First-principles data

Crystal & Case & Theory & Remark & Result \\
\hline
rock salt MgO & Cr interstitial & HSE06 & a lower state may be missing; less sure for a partly filled d or f shell; the host's gap may be too narrow; the guest may have taken a host atom's site; this method missed its lab check & (+3/+2) triple donor level above the valence band 2.80 eV; (+3/+2) triple donor level below the conduction band 3.74 eV \\
wurtzite GaN & Ru interstitial, net spin 0 μB at charge +2 and 1 μB at charge +1 & HSE06 & one charge is never the lowest (negative U) & (+2/+1) double donor level above the valence band 2.62 eV; (+2/+1) double donor level below the conduction band 0.60 eV \\